{"formula": "cobalt incorporated on the aluminum sublattice at the Σ5 (210) symmetric tilt grain boundary about [001] in CsCl-type NiAl", "case": "2.73 solute atoms per nm²", "xc": "DFT-r2SCAN", "remark": "the functionals differ on the solute's moment", "Co solute magnetic moment [μB]": 1.77}
{"formula": "Co at the Σ27 (115)[1-10] symmetric tilt grain boundary in fcc Cu", "case": "substituting for Cu, 1.0 solute atoms per nm²", "xc": "DFT (LDA)", "remark": "may depend on the cell's size; the solute's site lies off the boundary plane", "Co solute magnetic moment [μB]": 1.20}